DFT results

We ran RPBE on rescaled r2SCAN geometries on a substrate-free layer, 2.96 nm thick, parallel to the (110) plane of IrAl (Pm$\bar{3}$m, #221) (14 atomic layers) and found that its g(E$_F$), electronic density of states per atom at the Fermi level is 0.233 states/(eV atom).
We ran LDA on PBEsol geometries on vacancies created by randomly removing Al atoms in titanium trialuminide (I4/mmm, #139) (D022 structure, 12.0 per 100 lattice sites, or 16% of the Al sites) (remark: the lattice partly rebuilt itself on relaxing; a cell changed shape, which a film might not allow; not fully relaxed) and found that its g(E$_F$), electronic density of states per atom at the Fermi level is 0.68 states/(eV atom).
We ran PBEsol + non-self-consistent spin-orbit coupling on rescaled r2SCAN geometries on an unsupported Ø 0.65 nm nanowire with [10$\bar{1}$0] axial orientation, made of tungsten carbide (P$\bar{6}$m2, #187) (16 atoms per repeat, as W8C8) (remark: functionals differ widely on its moments) and found that its broadened density of states at the Fermi level (E$_F$ in the band gap) is 0.0142 states/(eV atom).
When a substrate-free layer, 1.02 nm thick, parallel to the (100) plane of ruthenium monosilicide (Pm$\bar{3}$m, #221) (7 atomic layers, both faces Si-terminated) is calculated with r2SCAN (remark: magnetic here, unlike the bulk, perhaps spuriously; functionals differ widely on its moments), the g(E$_F$), electronic density of states per atom at the Fermi level is 0.307 states/(eV atom).
We ran r2SCAN on PBEsol geometries on randomly distributed Al_Li substitutional defects in lithium aluminide (Fd$\bar{3}$m, #227) (6.2 per 100 lattice sites, or 12% of the Li sites) (remark: a cell changed shape, which a film might not allow) and found that its g(E$_F$), electronic density of states per atom at the Fermi level is 0.25 states/(eV atom).
When randomly placed Cu atoms on Al sites in RhAl (Pm-3m) (6.1 per 100 lattice sites, or 12% of the Al sites) is calculated with PBEsol, the g(E$_F$), electronic density of states per atom at the Fermi level is 0.21 states/(eV atom).
When a substrate-free layer, 0.84 nm thick, parallel to the (001) plane of nickel monosilicide (Pnma, #62) (12 atomic layers, both faces Si-terminated and cut 0.59 Å above the next Ni layer, with 5.9 F atoms/nm² adsorbed in an ordered layer on the top face) is calculated with r2SCAN, the Fermi-level DOS normalized per conductor atom is 0.407 states/(eV atom).
We ran r2SCAN on a substrate-free layer, 2.97 nm thick, parallel to the (111) plane of niobium (Im$\bar{3}$m, #229) (31 atomic layers) (remark: a slightly lower magnetic state may exist) and found that its g(E$_F$), electronic density of states per atom at the Fermi level is 1.31 states/(eV atom).
When vacancies created by randomly removing Co atoms in cobalt aluminide (Pm$\bar{3}$m, #221) (11.8 per 100 lattice sites, or 24% of the Co sites) is calculated with LDA on PBEsol geometries, the g(E$_F$), electronic density of states per atom at the Fermi level is 0.42 states/(eV atom).
We ran LDA on PBEsol geometries on a random distribution of interstitial nitrogen in molybdenum (Im$\bar{3}$m, #229) (12.0 per 100 lattice sites) and found that its g(E$_F$), electronic density of states per atom at the Fermi level is 0.70 states/(eV atom).
When a random distribution of interstitial hydrogen in tantalum (Im$\bar{3}$m, #229) (3.0 per 100 lattice sites) is calculated with LDA on PBEsol geometries, the g(E$_F$), electronic density of states per atom at the Fermi level is 1.2 states/(eV atom).
When a free-standing 0.66 nm diameter [110] nanowire of NbP (I41md) (10 atoms per repeat, as Nb5P5) is calculated with r2SCAN (remark: partly reconstructed from the ideal cut), the g(E$_F$), electronic density of states per atom at the Fermi level is 0.442 states/(eV atom).
We ran PBEsol on vacancies created by randomly removing Hf atoms in hafnium nitride (Fm$\bar{3}$m, #225) (2.9 per 100 lattice sites, or 6% of the Hf sites) and found that its g(E$_F$), electronic density of states per atom at the Fermi level is 0.27 states/(eV atom).
We ran r2SCAN on PBEsol geometries on structurally amorphous Mo$_{48}$Si$_{12}$C$_{40}$ (melt-quenched) (remark: some light atoms bonded to each other; a learned potential made the glass) and found that its electronic DOS N(ε$_F$) per atom is 0.43 states/(eV atom).
We ran r2SCAN on a substrate-free layer, 3.08 nm thick, parallel to the (111) plane of silver (Fm$\bar{3}$m, #225) (13 atomic layers) and found that its g(E$_F$), electronic density of states per atom at the Fermi level is 0.267 states/(eV atom).
We ran r2SCAN on PBEsol geometries on a random distribution of interstitial hydrogen in scandium trialuminide (Pm$\bar{3}$m, #221) (2.9 per 100 lattice sites, begun on the site that a learned potential chose) (remark: the interstitials may not be on their most stable site) and found that its g(E$_F$), electronic density of states per atom at the Fermi level is 0.30 states/(eV atom).
When randomly placed W vacancies in W5Si3 (I4/mcm) (6.2 per 100 lattice sites, or 10% of the W sites) is calculated with LDA on PBEsol geometries, the g(E$_F$), electronic density of states per atom at the Fermi level is 0.50 states/(eV atom).
We ran LDA on PBEsol geometries on a random distribution of interstitial hydrogen in ruthenium aluminide (Pm$\bar{3}$m, #221) (6.1 per 100 lattice sites) and found that its g(E$_F$), electronic density of states per atom at the Fermi level is 0.71 states/(eV atom).
We ran r2SCAN on a substrate-free layer, 0.62 nm thick, parallel to the (111) plane of copper (Fm$\bar{3}$m, #225) (3 atomic layers, with 9 N atoms/nm² adsorbed in an ordered layer on the top face) (remark: the adsorbed layer is unstable against desorbing as molecules) and found that its Fermi-level DOS normalized per conductor atom is 0.400 states/(eV atom).
We ran r2SCAN on PBEsol geometries on randomly placed O atoms on N sites in Mo2N (I41/amd) (3.1 per 100 lattice sites, or 9% of the N sites) (remark: the perfect host distorts too; even the perfect host changes shape in PBEsol, so it may not keep this structure) and found that its g(E$_F$), electronic density of states per atom at the Fermi level is 0.56 states/(eV atom).
We ran PBEsol + non-self-consistent spin-orbit coupling on rescaled r2SCAN geometries on a substrate-free layer, 0.51 nm thick, parallel to the (10$\bar{1}$0) plane of tantalum nitride (P$\bar{6}$m2, #187) (4 atomic layers, unlike faces with the top one Ta-terminated) (remark: a lower magnetic state may have been missed) and found that its g(E$_F$), electronic density of states per atom at the Fermi level is 0.442 states/(eV atom).
When randomly distributed Ir_Si substitutional defects in iridium monosilicide (Pnma, #62) (12.0 per 100 lattice sites, or 24% of the Si sites) is calculated with r2SCAN on PBEsol geometries (remark: many defects may have changed form on relaxing; a cell changed shape, which a film might not allow), the g(E$_F$), electronic density of states per atom at the Fermi level is 0.51 states/(eV atom).
We ran r2SCAN on PBEsol geometries on atomic site-swapping disorder in dinickel silicide (Pnma, #62) (long-range order parameter 0.91, where 1 is ordered and 0 random) and found that its g(E$_F$), electronic density of states per atom at the Fermi level is 0.45 states/(eV atom) and its per-atom energy increase over the pristine crystal is 0.066 eV/atom.
When randomly distributed Cl_C substitutional defects in tantalum carbide (Fm$\bar{3}$m, #225) (12.0 per 100 lattice sites, or 24% of the C sites) is calculated with PBEsol (remark: the lattice partly rebuilt itself on relaxing; a cell changed shape, which a film might not allow; not fully relaxed), the g(E$_F$), electronic density of states per atom at the Fermi level is 0.37 states/(eV atom).
When randomly distributed O_C substitutional defects in titanium carbide (Fm$\bar{3}$m, #225) (5.8 per 100 lattice sites, or 12% of the C sites) is calculated with r2SCAN on PBEsol geometries, the g(E$_F$), electronic density of states per atom at the Fermi level is 0.19 states/(eV atom).
When atomic site-swapping disorder in vanadium disilicide (P6$_2$22, #180) (long-range order parameter 0.90, where 1 is ordered and 0 random) is calculated with r2SCAN on PBEsol geometries, the g(E$_F$), electronic density of states per atom at the Fermi level is 0.50 states/(eV atom) and the per-atom energy increase over the pristine crystal is 0.111 eV/atom.
We ran PBEsol on rescaled r2SCAN geometries on a free-standing 0.23 nm thick (110) film of WSi2 (I4/mmm) (1 atomic layer) and found that its g(E$_F$), electronic density of states per atom at the Fermi level is 0.690 states/(eV atom).
When antisite disorder in Al2Ti (Cmmm) (long-range order parameter 0.74, where 1 is ordered and 0 random) is calculated with r2SCAN on PBEsol geometries (remark: run without spin, though such a defect may be magnetic), the g(E$_F$), electronic density of states per atom at the Fermi level is 0.55 states/(eV atom) and the per-atom energy increase over the pristine crystal is 0.114 eV/atom.
We ran RPBE on rescaled r2SCAN geometries on a free-standing 1.19 nm thick (001) film of PtSi (Pnma) (16 atomic layers, both faces Si-terminated and cut 0.66 Å above the next Pt layer) and found that its g(E$_F$), electronic density of states per atom at the Fermi level is 0.251 states/(eV atom).
When a random distribution of interstitial oxygen in molybdenum disilicide (I4/mmm, #139) (3.2 per 100 lattice sites) is calculated with LDA on PBEsol geometries, the g(E$_F$), electronic density of states per atom at the Fermi level is 0.090 states/(eV atom).
We ran PBEsol on randomly distributed Cl_N substitutional defects in titanium nitride (Fm$\bar{3}$m, #225) (12.0 per 100 lattice sites, or 24% of the N sites) and found that its g(E$_F$), electronic density of states per atom at the Fermi level is 0.51 states/(eV atom).
We ran r2SCAN on an unsupported Ø 0.48 nm nanowire with [2$\bar{1}$$\bar{1}$0] axial orientation, made of tantalum disilicide (P6$_2$22, #180) (6 atoms per repeat, as Ta2Si4) (remark: partly reconstructed from the ideal cut) and found that its broadened density of states at the Fermi level (E$_F$ in the band gap) is 0.0532 states/(eV atom).